Hf4Zr3N8 [C2/m] | r²SCAN | elastic modulus c44 156 GPa | elastic modulus c55 157 GPa | elastic modulus c66 157 GPa | elastic modulus c15 -1.6 GPa | elastic modulus c25 0.2 GPa | elastic modulus c35 -1.5 GPa
MgPTe3 [C2/m] | r2SCAN+rVV10 | elastic modulus c44 7.1 GPa | elastic modulus c55 7.3 GPa | elastic modulus c66 24.8 GPa | elastic modulus c15 1.0 GPa | elastic modulus c25 -1.1 GPa | elastic modulus c35 -0.2 GPa
Zr2SiAsTe2 [P-4m2] | r2SCAN+rVV10 | elastic modulus c11 165 GPa | elastic modulus c12 37.4 GPa | elastic modulus c13 23.3 GPa | elastic modulus c33 43.7 GPa | elastic modulus c44 22.7 GPa | elastic modulus c66 69.0 GPa
Ba2NiPdO5 [Cmc2_1] | r2SCAN+U | elastic modulus c11 211 GPa | elastic modulus c12 48.6 GPa | elastic modulus c13 71.3 GPa | elastic modulus c22 95.2 GPa | elastic modulus c23 67.1 GPa | elastic modulus c33 126 GPa